Simulation summary

crystal & system & functional & remark & calculated majority-channel Cd p gap-level centroid, E − E_VBM [eV] & calculated onset of the majority-spin Cd p-derived gap state above the VBM [eV] & calculated top of the majority-spin-channel Cd p defect band in the gap, referenced to the VBM [eV] & occupancy of the majority-spin Cd p level in the band gap [%] & share on Cd of the majority-spin Cd p level in the gap [%] \\
\hline
4H-SiC (P63mc) with Cd on 1.56% of the C sites (7.6×10²⁰ cm⁻³) & periodic array of neutral dopants, site beside 4 Si (hexagonal), at the undoped r2SCAN lattice, site symmetry 3m, no spin-orbit coupling & LAK on r2SCAN geometries & not checked against measurements & 1.68 & 1.43 & 1.91 & 100 & 30 \\